Relaxed structures from a DFT study of an O vacancy near the interface of amorphous Al2O3 on amorphous SiO2

They can include metastable forms and reference structures, such as a clean host or a free molecule. Learned potentials proposed many of the starting structures, and made any amorphous part.

A reaction's end (Al52HO147Si35, charge +1), relaxed in r2SCAN:
235
Lattice="11 0 0 0 11 0 0 0 24.3453" pbc="T T T"
Al 5.362 0.941 0.11
Al 2.492 2.856 0.074
O 0.96 2.012 0.273
Al 6.223 3.828 0.282
O 3.217 6.125 0.35
O 3.933 8.983 0.276
Si 8.895 5.158 0.409
O 4.068 2.067 0.458
Si 6.851 7.152 0.491
O 2.147 10.595 0.662
Al 10.529 2.901 0.849
Al 0.484 0.395 0.926
O 7.781 4.17 1.146
Al 9.765 7.757 1.151
O 9.666 1.438 1.28
O 7.988 8.232 1.252
O 1.809 8.095 1.548
O 9.531 6.037 1.646
Al 3.639 10.24 1.579
O 5.144 0.176 1.729
O 2.623 3.555 1.733
O 5.527 3.911 1.921
Al 2.427 6.434 1.858
Al 4.158 2.882 2.17
O 10.921 3.566 2.421
Al 8.594 1.188 2.632
Al 5.471 6.513 2.646
O 10.465 8.487 2.553
O 0.504 10.87 2.645
O 7.528 10.773 2.74
O 1.236 5.573 2.849
Al 7.536 9.034 2.797
Al 1.174 9.197 2.846
Al 7.183 4.042 2.962
Al 10.342 5.177 2.976
O 7.149 2.194 3.058
Al 1.555 3.707 3.144
O 3.725 6.478 3.134
O 5.889 8.28 3.122
O 3.025 9.915 3.168
Al 5.948 0.833 3.266
O 4.436 1.947 3.638
O 8.778 4.388 3.684
O 6.323 5.466 3.84
O 1.676 2.016 3.89
Al 0.332 0.916 4.059
O 9.587 1.319 4.064
O 8.418 8.347 4.103
H 5.675 8.405 4.067
Al 10.21 7.956 4.328
O 2.808 4.093 4.373
O 10.219 6.231 4.35
O 0.968 8.536 4.48
O 5.551 10.736 4.639
Al 3.05 5.787 4.728
Al 3.811 10.328 4.689
Al 3.148 2.363 4.997
Al 9.127 5.154 5.344
Al 9.396 2.298 5.528
O 10.909 3.152 5.508
O 0.262 10.88 5.537
O 2.982 0.556 5.628
O 3.548 8.812 5.581
Al 6.2 5.901 5.676
O 4.399 5.737 5.805
Al 7.92 8.173 5.815
O 7.964 6.346 5.96
O 6.08 7.75 5.978
Al 1.857 8.325 5.955
O 8.378 3.616 6.067
O 1.992 6.583 6.095
O 7.997 9.995 6.102
O 9.857 8.29 6.191
Al 6.525 10.983 6.212
O 6.562 1.644 6.498
Al 9.712 10.369 6.502
Al 1.613 0.138 6.656
O 3.511 2.977 6.672
O 10.291 5.423 6.724
O 9.448 1.157 6.841
Al 4.725 8.493 6.858
O 6.084 4.564 6.957
Al 7.085 3.137 7.133
Al 10.989 3.877 7.072
O 5.62 9.949 7.243
Al 4.332 4.548 7.255
O 1.705 9.481 7.358
Al 9.842 6.855 7.645
O 1.554 4.22 7.709
O 1.277 1.437 7.758
Al 1.855 5.933 7.822
O 10.162 10.402 8.233
Al 2.529 2.797 8.285
O 3.554 5.86 8.327
Al 10.514 1.262 8.397
O 10.128 3.062 8.408
O 0.478 6.929 8.459
O 8.753 8.073 8.503
O 4.001 8.715 8.494
O 8.717 5.647 8.746
O 7.334 3.259 8.933
O 4.245 3.584 8.961
Al 2.444 9.354 9.027
Al 5.71 9.569 8.995
Al 8.938 9.656 9.257
O 7.326 10.353 9.312
Al 8.967 3.996 9.361
Al 7.742 6.948 9.408
O 6.22 7.874 9.597
O 5.056 0.079 9.711
Al 5.817 3.612 9.838
O 1.929 2.693 9.971
O 2.437 10.833 9.976
Al 3.71 5.311 10.14
O 10.839 0.983 10.217
O 1.771 5.419 10.184
Al 0.697 6.841 10.248
O 1.907 8.177 10.302
O 5.615 5.258 10.381
Al 6.669 0.614 10.511
Al 1.586 1.202 10.853
O 8.295 1.203 10.906
O 9.788 4.117 10.897
O 9.494 9.829 10.873
O 5.908 2.378 11.11
O 7.779 6.709 11.137
O 4.011 6.839 11.122
Al 4.034 10.806 11.125
Si 9.638 0.378 11.234
Al 5.862 6.939 11.22
O 10.314 7.217 11.156
Al 1.516 3.922 11.298
Si 2.94 7.953 11.623
O 3.328 4.122 11.693
O 3.702 9.291 11.873
O 5.81 10.899 11.943
O 3.071 0.93 12.103
Si 9.061 7.043 12.142
O 0.936 2.326 12.229
O 7.598 3.955 12.216
Si 9.181 4.257 12.396
Si 6.438 2.945 12.601
O 0.9 4.926 12.616
O 10.156 0.59 12.747
O 1.992 7.348 12.758
O 6.023 7.763 12.765
O 9.268 5.724 13.046
O 8.596 8.222 13.137
Si 10.772 1.971 13.346
O 5.321 3.858 13.335
Si 3.714 4.009 13.291
O 9.725 3.169 13.428
Si 6.105 0.228 13.504
O 6.867 1.674 13.509
Si 1.642 5.963 13.57
Si 3.245 1.082 13.739
Si 7.096 8.399 13.779
O 3.127 2.671 14.02
O 3.075 5.295 14.048
O 6.923 10.003 14.11
O 4.668 0.476 14.199
O 2.153 0.206 14.531
O 0.684 6.422 14.764
O 0.135 1.695 14.888
O 7.028 7.705 15.237
Si 1.054 0.614 15.653
Si 10.986 6.504 16.198
O 0.269 10.338 16.215
O 9.797 5.412 16.389
O 10.341 7.967 16.474
Si 6.857 7.826 16.828
O 1.77 1.319 16.895
O 5.381 7.305 17.238
O 1.147 6.246 17.28
Si 10.698 9.298 17.315
O 7.112 9.398 17.286
O 7.773 6.69 17.526
O 8.19 1.158 17.627
Si 8.824 5.489 17.689
O 1.695 3.732 17.805
O 8.173 3.986 17.896
O 3.222 8.355 17.996
O 9.454 9.942 18.108
Si 7.973 10.556 18.08
Si 1.823 2.195 18.224
Si 1.868 5.254 18.306
O 3.424 5.709 18.325
Si 4.237 7.127 18.329
O 0.707 8.911 18.51
Si 7.996 2.513 18.567
O 3.251 1.938 18.944
O 9.738 6.021 18.922
Si 2.19 8.926 19.093
O 6.496 2.257 19.181
O 0.707 1.672 19.316
O 2.546 10.44 19.463
O 7.245 10.74 19.539
O 1.116 5.318 19.755
O 9.015 2.502 19.867
O 4.792 7.271 19.868
Si 3.274 0.742 20.034
Si 6.292 0.93 20.104
Si 10.646 5.819 20.235
O 4.798 0.39 20.298
O 2.369 7.969 20.396
Si 0.758 1.415 20.933
O 9.739 4.804 21.104
Si 3.758 7.504 21.102
Si 9.566 3.239 21.211
O 10.857 7.032 21.246
O 2.346 1.226 21.312
O 10.915 0.172 21.527
O 6.636 1.364 21.608
O 0.026 2.675 21.631
O 4.277 8.758 22.006
O 3.626 6.225 22.064
O 9.7 9.055 22.207
O 8.487 2.996 22.416
Si 10.849 7.939 22.559
Si 9.987 10.547 22.708
Si 7.671 1.664 22.752
O 1.348 8.494 22.867
O 8.63 0.411 22.98
O 2.709 4.017 23.205
Si 3.697 5.28 23.382
Si 5.021 9.116 23.366
O 5.479 10.642 23.384
O 5.238 4.753 23.596
O 6.191 8.066 23.682
O 7.87 6.152 23.985
O 10.387 7.296 23.972
O 6.694 2.086 24.081
O 10.028 4.212 24.182
O 10.68 10.364 24.155
Al 2.106 8.906 24.319

A reaction's end (Al52HO147Si35, charge +1), relaxed in r2SCAN:
235
Lattice="11 0 0 0 11 0 0 0 24.3453" pbc="T T T"
Al 5.287 1.017 0.139
Al 2.523 3.057 0.173
Al 6.256 3.869 0.241
O 4.302 8.761 0.155
Si 9.023 5.243 0.339
O 1.087 2.07 0.395
O 4.056 2.194 0.492
O 3.356 6.142 0.503
O 2.639 10.474 0.614
Al 1.113 0.34 0.796
H 6.271 6.779 0.819
Al 10.557 2.9 0.893
O 7.764 4.423 1.034
O 8.186 8.415 0.99
O 9.333 1.743 1.139
Al 9.937 7.829 1.129
O 9.574 6.136 1.623
O 2.05 8.126 1.574
Al 4.218 9.777 1.728
O 5.224 0.266 1.753
O 2.687 3.698 1.858
O 5.599 3.885 1.886
Al 2.553 6.463 2.007
Al 4.204 2.933 2.199
O 10.967 3.629 2.457
O 5.709 8.617 2.531
O 10.618 8.614 2.494
Al 7.45 9.145 2.53
O 0.79 10.96 2.519
Al 8.548 1.318 2.573
O 7.548 10.871 2.732
Al 1.383 9.247 2.828
Al 7.125 4.174 2.903
O 1.257 5.662 2.921
Al 10.339 5.239 2.969
O 7.157 2.303 3.191
O 3.184 9.874 3.169
Al 5.972 0.913 3.312
Al 1.579 3.839 3.253
O 3.671 6.725 3.463
O 8.717 4.515 3.639
Al 5.394 7.203 3.574
O 4.455 2.054 3.7
O 8.328 8.285 3.771
Al 0.413 0.954 3.925
O 9.688 1.397 3.912
O 6.223 5.578 3.864
O 1.687 2.153 3.995
Al 10.244 8.046 4.187
O 10.183 6.314 4.346
O 1.036 8.532 4.426
O 2.854 4.242 4.527
Al 3.822 10.342 4.721
O 5.522 10.821 4.673
Al 3.182 2.427 5.034
Al 3.01 5.923 4.959
O 5.972 7.781 5.244
Al 9.374 2.408 5.337
Al 9.09 5.223 5.318
O 10.78 3.435 5.385
O 0.304 10.929 5.405
Al 7.897 8.268 5.491
O 3.006 0.6 5.648
O 3.449 8.849 5.6
Al 6.223 5.853 5.669
O 9.796 8.536 5.9
O 7.946 10.069 5.866
O 8.251 3.626 5.979
O 7.891 6.466 6.014
Al 1.76 8.38 5.983
O 4.415 6.16 6.119
Al 6.444 10.88 6.243
O 1.919 6.647 6.269
Al 9.671 10.419 6.286
Al 1.585 0.178 6.594
O 9.468 1.237 6.63
O 3.455 3.038 6.724
Al 4.653 8.163 6.662
O 6.444 1.494 6.767
O 5.968 4.464 6.822
O 10.172 5.473 6.754
Al 10.902 3.925 7.034
Al 7.026 3.056 7.103
O 5.773 9.492 7.117
Al 4.296 4.542 7.403
O 1.597 9.542 7.358
O 1.2 1.478 7.685
O 1.448 4.239 7.724
Al 9.731 6.723 7.838
Al 1.779 5.931 7.988
O 10.012 10.459 8.067
Al 10.427 1.269 8.27
Al 2.425 2.803 8.267
O 10.028 3.064 8.344
O 3.921 8.615 8.357
O 3.481 5.796 8.458
O 8.704 8.031 8.483
O 0.363 6.906 8.567
O 8.634 5.616 8.841
O 7.268 3.287 8.902
Al 5.613 9.397 8.894
O 4.224 3.537 8.996
Al 2.415 9.323 8.966
Al 8.871 9.658 9.121
O 7.228 10.246 9.22
Al 8.899 3.939 9.382
Al 7.685 6.961 9.466
O 6.125 7.774 9.617
O 4.973 10.92 9.629
O 1.859 2.684 9.949
Al 5.78 3.569 9.859
O 2.382 10.795 9.937
O 10.78 0.966 10.111
Al 3.654 5.254 10.235
O 1.681 5.404 10.216
O 1.888 8.159 10.282
Al 6.594 0.498 10.409
Al 0.646 6.852 10.351
O 5.552 5.194 10.461
O 9.458 9.794 10.734
O 8.222 1.141 10.75
Al 1.52 1.168 10.793
O 9.769 4.068 10.897
Si 9.578 0.343 11.11
O 5.841 2.29 11.071
Al 3.97 10.751 11.081
O 7.717 6.694 11.183
O 3.96 6.804 11.176
O 10.25 7.196 11.232
Al 1.412 3.881 11.302
Al 5.806 6.873 11.278
Si 2.886 7.932 11.629
O 3.242 4.079 11.691
O 3.625 9.274 11.911
O 5.761 10.83 11.878
O 3.022 0.912 12.043
O 7.542 3.879 12.133
O 0.854 2.265 12.186
Si 8.994 7.002 12.198
Si 9.117 4.2 12.385
O 10.053 0.543 12.64
Si 6.384 2.869 12.551
O 0.833 4.859 12.657
O 1.884 7.286 12.7
O 5.97 7.69 12.828
O 9.175 5.654 13.066
O 8.546 8.191 13.178
Si 10.682 1.894 13.292
O 5.268 3.782 13.293
Si 3.66 3.963 13.282
Si 6.05 0.174 13.442
O 6.84 1.605 13.447
O 9.639 3.095 13.405
Si 1.59 5.918 13.578
Si 3.187 1.047 13.682
Si 7.045 8.357 13.823
O 3.053 2.633 13.994
O 3.044 5.27 14.024
O 4.617 0.456 14.126
O 6.846 9.963 14.094
O 2.105 0.166 14.479
O 0.053 1.607 14.824
O 0.676 6.405 14.79
O 7.034 7.696 15.29
Si 1.028 0.599 15.617
Si 0.012 6.513 16.244
O 0.269 10.342 16.239
O 9.829 5.427 16.463
O 10.371 7.977 16.509
O 1.769 1.372 16.804
Si 6.888 7.84 16.884
O 1.186 6.268 17.313
O 5.429 7.268 17.278
O 7.125 9.424 17.309
Si 10.711 9.313 17.35
O 7.841 6.747 17.599
O 8.238 1.189 17.679
O 1.65 3.74 17.803
Si 8.87 5.526 17.774
O 8.207 4.029 17.954
O 3.231 8.27 17.963
O 9.462 9.944 18.142
Si 7.989 10.583 18.113
Si 1.816 2.193 18.172
Si 1.887 5.245 18.327
O 3.459 5.642 18.317
Si 4.258 7.066 18.336
O 0.745 8.96 18.53
Si 8.046 2.551 18.62
O 3.249 1.955 18.889
O 9.787 6.047 19.011
Si 2.25 8.931 19.054
O 0.703 1.626 19.242
O 6.546 2.305 19.223
O 2.711 10.434 19.333
O 7.238 10.761 19.556
O 1.17 5.33 19.79
O 9.065 2.557 19.915
O 4.798 7.213 19.877
Si 3.314 0.763 19.984
Si 6.346 0.985 20.155
Si 10.717 5.844 20.317
O 4.832 0.523 20.364
O 2.408 8.017 20.387
Si 0.756 1.395 20.864
Si 3.796 7.578 21.105
O 2.334 1.168 21.239
O 9.817 4.828 21.195
Si 9.637 3.256 21.271
O 10.979 7.06 21.32
O 10.848 0.189 21.431
O 6.781 1.382 21.634
O 0.12 2.686 21.595
O 4.379 8.898 21.862
O 3.667 6.413 22.202
O 9.875 9.061 22.404
O 8.613 2.961 22.508
Si 0.084 7.977 22.631
Si 7.751 1.647 22.85
Si 10.096 10.612 22.759
O 1.583 8.558 22.876
O 8.671 0.351 23.059
O 6.58 8.351 23.199
Si 5.21 9.218 23.18
O 2.723 4.174 23.265
O 5.468 10.771 23.36
O 5.3 4.818 23.548
Si 3.771 5.388 23.461
O 8.262 6.305 23.7
O 6.684 2.123 24.089
O 10.746 7.321 24.066
O 10.957 10.625 24.113
O 10.175 4.268 24.228
Si 7.265 7.433 24.31
Al 2.469 8.802 24.306

A reaction's end (Al52HO147Si35, charge +1), relaxed in r2SCAN:
235
Lattice="11 0 0 0 11 0 0 0 24.3453" pbc="T T T"
O 3.935 1.926 0.091
O 0.911 1.955 0.21
Al 6.227 3.731 0.16
O 4.088 8.771 0.252
Si 8.86 5.122 0.447
Si 6.892 7.136 0.449
O 3.389 5.959 0.488
O 2.459 10.508 0.675
Al 0.881 0.285 0.824
Al 10.459 2.801 0.838
O 9.3 1.596 1.167
O 7.628 4.222 1.178
Al 9.75 7.749 1.164
O 7.993 8.275 1.184
O 1.892 8.074 1.544
H 4.59 4.347 1.634
O 2.646 3.233 1.709
O 5.252 3.632 1.715
O 9.503 6.017 1.661
O 5.014 0.457 1.752
Al 4.126 9.783 1.796
Al 2.451 6.422 1.869
Al 4.04 2.209 1.983
O 10.936 3.485 2.392
O 10.5 8.494 2.532
O 0.589 10.875 2.539
Al 8.485 1.287 2.615
Al 5.43 6.813 2.628
O 5.584 8.674 2.571
O 1.256 5.48 2.721
Al 7.353 9.128 2.687
O 7.412 10.88 2.741
Al 1.245 9.188 2.836
Al 10.4 5.136 2.937
Al 7.227 4.137 3.005
O 7.068 2.321 3.146
Al 1.587 3.621 3.089
O 3.707 6.537 3.17
O 3.075 9.861 3.201
Al 5.936 0.919 3.393
O 4.384 1.917 3.7
O 8.824 4.386 3.656
O 6.266 5.554 3.698
O 1.651 1.974 3.924
Al 0.309 0.871 3.976
O 9.575 1.328 3.994
O 8.265 8.352 3.965
O 10.263 6.233 4.291
Al 10.171 7.963 4.263
O 2.732 4.091 4.379
O 0.964 8.533 4.465
Al 3.039 5.768 4.735
Al 3.823 10.296 4.739
O 5.542 10.752 4.682
Al 3.121 2.36 5.004
Al 9.17 5.154 5.305
Al 9.392 2.325 5.459
O 10.857 3.254 5.451
O 0.227 10.87 5.478
O 2.967 0.532 5.648
O 3.538 8.786 5.623
Al 6.187 5.902 5.655
Al 7.854 8.176 5.709
O 4.401 5.683 5.773
O 7.953 6.333 5.813
Al 1.844 8.313 5.945
O 8.348 3.623 6.009
O 7.965 9.999 6.05
O 1.984 6.572 6.09
O 6.073 7.701 6.06
O 9.785 8.302 6.098
Al 6.505 10.982 6.235
Al 9.672 10.381 6.443
O 6.542 1.645 6.513
Al 1.568 0.129 6.623
O 3.5 2.974 6.673
O 10.271 5.458 6.711
O 9.441 1.181 6.772
Al 4.717 8.47 6.886
Al 10.969 3.906 7.043
O 6.09 4.574 6.951
Al 7.088 3.143 7.114
Al 4.335 4.541 7.246
O 1.659 9.477 7.346
O 5.606 9.936 7.253
Al 9.822 6.881 7.628
O 1.24 1.447 7.713
O 1.534 4.226 7.689
Al 1.847 5.936 7.822
O 10.121 10.426 8.179
Al 10.485 1.28 8.349
Al 2.504 2.798 8.256
O 3.554 5.87 8.302
O 10.098 3.081 8.368
O 0.462 6.946 8.44
O 8.749 8.09 8.488
O 3.978 8.725 8.513
O 8.687 5.666 8.714
O 7.327 3.267 8.918
O 4.237 3.601 8.954
Al 2.413 9.362 9.011
Al 5.688 9.581 9
Al 8.918 9.678 9.225
Al 8.949 4.018 9.334
O 7.307 10.37 9.3
Al 7.726 6.971 9.391
O 6.206 7.891 9.597
O 5.037 0.099 9.7
Al 5.811 3.622 9.823
O 1.914 2.702 9.942
O 2.412 10.842 9.957
Al 3.708 5.318 10.116
O 1.76 5.431 10.147
O 10.815 1.002 10.176
Al 0.68 6.852 10.23
O 1.885 8.188 10.295
O 5.609 5.269 10.37
Al 6.652 0.628 10.5
Al 1.563 1.213 10.822
O 9.491 9.843 10.836
O 8.278 1.214 10.897
O 9.765 4.137 10.872
O 5.897 2.387 11.096
O 7.769 6.719 11.121
O 3.995 6.845 11.107
O 10.302 7.227 11.145
Al 4.012 10.815 11.106
Si 9.626 0.391 11.202
Al 5.849 6.945 11.21
Al 1.508 3.935 11.269
Si 2.926 7.961 11.609
O 3.314 4.13 11.672
O 3.688 9.3 11.857
O 5.797 10.902 11.928
O 3.055 0.943 12.08
Si 9.047 7.053 12.127
O 0.922 2.342 12.197
O 7.581 3.965 12.208
Si 9.164 4.269 12.374
Si 6.425 2.948 12.589
O 0.89 4.945 12.582
O 10.156 0.597 12.714
O 1.984 7.362 12.755
O 6.008 7.758 12.762
O 9.254 5.732 13.032
O 8.58 8.231 13.124
Si 10.762 1.98 13.317
O 5.304 3.858 13.321
Si 3.697 4.013 13.271
O 9.715 3.177 13.4
Si 6.09 0.23 13.489
O 6.854 1.676 13.495
Si 1.63 5.97 13.552
Si 3.231 1.089 13.715
Si 7.081 8.399 13.773
O 3.106 2.677 13.999
O 3.06 5.297 14.03
O 6.899 10.002 14.103
O 4.652 0.485 14.18
O 2.139 0.208 14.503
O 0.672 6.407 14.757
O 0.124 1.703 14.859
O 7.022 7.7 15.23
Si 1.042 0.621 15.623
Si 10.991 6.507 16.197
O 0.259 10.345 16.189
O 9.813 5.41 16.424
O 10.344 7.972 16.464
Si 6.866 7.827 16.823
O 1.762 1.325 16.865
O 1.159 6.272 17.279
O 5.398 7.304 17.256
Si 10.702 9.308 17.296
O 7.121 9.405 17.262
O 7.792 6.704 17.53
O 8.18 1.171 17.627
Si 8.84 5.504 17.723
O 1.712 3.747 17.759
O 8.186 4.001 17.94
O 3.243 8.365 18.006
O 9.46 9.954 18.091
Si 7.976 10.56 18.061
Si 1.836 2.212 18.184
Si 1.873 5.26 18.29
O 3.429 5.712 18.318
Si 4.244 7.126 18.337
O 0.721 8.931 18.486
Si 8.009 2.515 18.586
O 3.269 1.946 18.894
O 9.746 6.054 18.958
Si 2.197 8.947 19.084
O 6.522 2.261 19.235
O 0.723 1.714 19.29
O 2.549 10.463 19.451
O 7.242 10.72 19.518
O 1.121 5.294 19.741
O 9.042 2.473 19.871
O 4.78 7.246 19.886
Si 3.287 0.769 20.003
Si 6.312 0.907 20.116
O 4.803 0.409 20.294
Si 10.666 5.806 20.261
O 2.366 7.999 20.398
Si 0.778 1.431 20.899
O 9.739 4.782 21.103
Si 3.751 7.537 21.11
Si 9.566 3.218 21.22
O 2.371 1.28 21.279
O 10.931 6.97 21.316
O 10.979 0.149 21.461
O 6.665 1.247 21.642
O 0.026 2.654 21.643
O 4.312 8.814 21.963
O 3.623 6.314 22.151
O 9.829 9.036 22.239
O 8.467 2.961 22.406
Si 10.949 7.903 22.615
Si 10.104 10.544 22.692
Si 7.721 1.589 22.764
O 8.725 0.372 22.947
O 1.462 8.43 22.918
O 2.614 4.105 23.188
Si 5.128 8.993 23.318
Si 3.714 5.265 23.383
O 5.236 4.664 23.495
O 6.267 7.899 23.511
O 5.683 10.472 23.496
O 6.674 2.018 24.048
O 7.921 6.126 23.961
O 10.464 7.293 24.028
O 10.845 10.429 24.12
O 9.963 4.158 24.22
Al 5.292 0.88 24.307
Al 2.423 2.838 24.296
Al 2.277 8.881 24.331

A reaction's end (Al52HO147Si35, charge +1), relaxed in r2SCAN:
235
Lattice="11 0 0 0 11 0 0 0 24.3453" pbc="T T T"
Al 5.507 0.871 0.083
Al 2.774 2.815 0.099
O 1.125 2.089 0.227
O 3.897 8.99 0.21
Al 5.966 3.533 0.326
Si 8.816 5.09 0.301
O 3.324 6.173 0.499
O 2.382 10.809 0.725
Al 10.631 2.891 0.768
Al 0.67 0.493 0.971
O 7.598 4.212 1.013
Al 9.677 7.784 1.108
O 8.125 8.489 1.112
H 6.238 6.507 1.217
O 9.849 1.389 1.269
O 9.414 6 1.533
O 1.841 8.253 1.503
Al 3.771 10.138 1.634
O 5.074 0.341 1.729
O 2.784 3.33 1.792
Al 2.386 6.607 1.885
O 5.474 3.988 1.998
O 10.928 3.57 2.361
O 10.539 8.41 2.523
Al 8.621 1.202 2.553
Al 7.46 9.062 2.592
O 1.25 5.548 2.733
O 7.5 10.85 2.709
O 0.593 10.891 2.661
O 5.79 8.472 2.759
Al 4.131 3.441 2.892
Al 7.158 4.123 2.868
Al 10.297 5.198 2.866
Al 1.182 9.202 2.881
O 7.183 2.266 2.97
Al 1.551 3.697 3.061
Al 5.347 6.875 3.078
Al 5.969 0.895 3.247
O 3.055 9.87 3.203
O 3.6 6.646 3.269
O 8.739 4.439 3.596
O 4.548 2.059 3.869
O 6.252 5.573 3.866
O 9.606 1.353 4.008
O 1.665 2.093 4.013
O 8.35 8.371 3.993
Al 0.339 0.926 4.061
O 3.007 4.145 4.168
O 10.238 6.222 4.276
Al 10.152 7.959 4.25
O 0.947 8.527 4.503
O 5.55 10.785 4.63
Al 3.872 10.222 4.703
Al 3.011 5.834 4.8
Al 3.176 2.213 5.082
Al 9.141 5.158 5.278
O 10.82 3.283 5.442
Al 9.359 2.336 5.457
O 0.244 10.887 5.524
O 2.989 0.463 5.646
O 3.528 8.742 5.627
Al 6.214 5.9 5.744
Al 7.861 8.199 5.696
O 4.385 5.71 5.823
O 7.975 6.358 5.89
O 8.31 3.635 5.989
Al 1.82 8.301 5.976
O 1.949 6.55 6.127
O 6.07 7.706 6.067
O 9.803 8.309 6.135
O 7.962 10.011 6.067
Al 6.492 10.995 6.189
Al 9.669 10.386 6.455
O 6.528 1.642 6.561
Al 1.585 0.103 6.657
O 3.448 3.005 6.652
O 10.253 5.468 6.698
O 9.438 1.197 6.774
Al 4.715 8.471 6.897
Al 10.938 3.926 7.04
O 6.072 4.571 7
Al 7.084 3.14 7.13
O 5.588 9.954 7.226
Al 4.316 4.548 7.274
O 1.666 9.463 7.372
Al 9.797 6.91 7.585
O 1.254 1.445 7.717
O 1.508 4.225 7.689
Al 1.814 5.926 7.896
O 10.123 10.446 8.191
Al 10.481 1.292 8.35
Al 2.48 2.806 8.266
O 3.535 5.865 8.33
O 10.088 3.091 8.37
O 0.43 6.964 8.442
O 8.756 8.105 8.509
O 3.984 8.737 8.524
O 8.677 5.672 8.718
O 7.328 3.272 8.933
O 4.223 3.573 8.935
Al 2.421 9.371 9.029
Al 5.697 9.603 8.98
Al 8.924 9.691 9.237
Al 8.945 4.032 9.344
O 7.311 10.381 9.303
Al 7.733 6.984 9.391
O 6.204 7.899 9.578
O 5.041 0.118 9.686
Al 5.797 3.628 9.812
O 1.889 2.728 9.944
O 2.412 10.868 9.948
Al 3.689 5.336 10.138
O 1.727 5.458 10.122
O 10.814 1.022 10.183
Al 0.645 6.886 10.229
O 1.868 8.206 10.301
O 5.579 5.272 10.365
Al 6.654 0.644 10.492
Al 1.559 1.235 10.825
O 9.493 9.865 10.85
O 8.276 1.231 10.905
O 9.784 4.155 10.877
O 5.886 2.397 11.088
O 7.75 6.722 11.121
O 3.979 6.869 11.103
Al 4.017 10.842 11.091
Si 9.626 0.413 11.214
Al 5.835 6.961 11.187
O 10.28 7.253 11.159
Al 1.471 3.96 11.262
Si 2.916 7.988 11.611
O 3.289 4.16 11.657
O 3.675 9.331 11.843
O 5.794 10.92 11.92
O 3.062 0.98 12.057
Si 9.023 7.067 12.132
O 0.918 2.371 12.201
O 7.583 3.971 12.183
Si 9.162 4.287 12.374
Si 6.422 2.963 12.574
O 0.882 4.986 12.574
O 10.157 0.625 12.726
O 5.98 7.791 12.729
O 1.984 7.396 12.765
O 9.236 5.748 13.036
O 8.552 8.249 13.12
Si 10.763 2.011 13.325
O 5.3 3.884 13.293
Si 3.693 4.038 13.254
O 9.709 3.201 13.407
Si 6.081 0.248 13.482
O 6.846 1.695 13.49
Si 1.632 5.999 13.549
Si 3.228 1.117 13.693
Si 7.048 8.413 13.754
O 3.106 2.704 13.985
O 3.063 5.322 14.015
O 6.877 10.014 14.102
O 4.643 0.509 14.168
O 2.125 0.231 14.455
O 0.686 6.432 14.759
O 0.147 1.76 14.867
O 6.97 7.674 15.189
Si 1.056 0.648 15.6
O 0.24 10.379 16.125
Si 0.02 6.512 16.206
O 9.839 5.412 16.403
O 10.393 7.981 16.49
O 1.82 1.304 16.845
Si 6.867 7.819 16.784
O 7.14 9.403 17.165
O 1.194 6.25 17.275
O 5.416 7.311 17.279
Si 10.719 9.358 17.264
O 7.81 6.703 17.477
O 8.139 1.183 17.58
Si 8.849 5.5 17.69
O 1.807 3.728 17.763
O 8.184 4.002 17.916
O 3.242 8.375 17.971
O 9.457 9.985 18.037
Si 7.963 10.561 17.985
Si 1.94 2.186 18.168
Si 1.919 5.248 18.289
O 3.465 5.727 18.343
Si 4.252 7.157 18.35
O 0.765 9.095 18.458
Si 8.062 2.511 18.572
O 3.386 1.915 18.854
O 9.757 6.054 18.921
Si 2.233 9 19.06
O 0.845 1.677 19.283
O 6.657 2.261 19.383
O 7.209 10.657 19.424
O 2.728 10.457 19.502
O 1.14 5.28 19.723
O 9.204 2.458 19.753
O 4.761 7.325 19.905
Si 3.411 0.803 20.031
Si 6.446 0.859 20.189
Si 10.679 5.798 20.218
O 2.318 7.999 20.343
O 4.908 0.531 20.458
Si 0.897 1.434 20.896
Si 9.636 3.187 21.142
O 9.783 4.754 21.053
Si 3.7 7.628 21.106
O 2.486 1.351 21.279
O 10.899 6.975 21.264
O 0.184 0.103 21.469
O 0.082 2.625 21.616
O 7.008 0.935 21.681
O 4.196 8.937 21.933
O 3.631 6.366 22.134
O 8.498 2.938 22.275
O 9.889 9.062 22.262
Si 10.964 7.86 22.593
Si 10.318 10.526 22.711
Si 7.924 1.544 22.811
O 1.49 8.368 22.862
O 9.098 0.502 23.125
O 2.854 4.109 23.303
Si 4.982 9.065 23.325
O 5.947 7.76 23.38
Si 3.666 5.458 23.456
O 5.7 10.47 23.493
O 7.923 6.002 23.633
O 5.412 5.093 23.712
O 10.482 7.256 24.002
O 6.953 1.923 24.123
O 9.957 4.121 24.135
Si 6.436 6.437 24.086
O 0.194 10.315 24.097
O 4.533 2.347 24.313
Al 1.971 9.197 24.281
